Ba2SiGe3 (Imm2) was studied in PBEsol (remark: doubtful: the cell and its end members may not have kept one structure), where its ΔH_mix relative to BaSi2 (P6/mmm) and BaGe2 (P6/mmm) equals 11.12 meV per atom.